Calculated properties

At the DFT-PBEsol level, diffusion of the interstitial H along the Σ3 (112)[1-10] symmetric tilt grain boundary in L12 Al3Sc (remark: not checked against measurements) shows an energy of the defect at the boundary minus that of the same defect in bulk Al₃Sc of -0.69 eV.

According to RPBE, diffusion of the interstitial N along the coincidence interface of Al3Sc(111) with N-terminated TiN(111) (matched at 1:4 surface cells, rotated by 0°, TiN strained by -3.4% and -3.4%) (remark: the same calculation in r2SCAN missed its lab check; an idealized interface) has an energy of the defect at the boundary minus that of the same defect in bulk Al₃Sc of -0.17 eV.

According to DFT (r2SCAN), diffusion of the interstitial F along the coincidence interface of Al3Sc(111) with Ta-terminated WC-type TaN(0001) (matched at 1:4 surface cells, rotated by 0°, TaN strained by -1.6% and -1.6%) (remark: this method missed its lab check; an idealized interface) has an energy of the defect at the boundary minus that of the same defect in bulk Al₃Sc of -0.28 eV.